First-principles data

Task: estimate the PBEsol result for MgZnSn2O6 (space group Pm, no. 6) (+1% [010] uniaxial strain).
Answer: volume 11.8 Å³ per atom